Simulation summary

Task: estimate the r2SCAN result for O_N (site 1 of 8) in trigonal Al2InN4Sc (No. 156) (1 in 32) (remark: doubtful).
Answer: substitution energy -2.10 eV

Task: estimate the PBEsol result for Hf_Ti (5-fold site) in tetragonal GeTi2 (No. 129) (1 in 16).
Answer: substitution energy -0.16 eV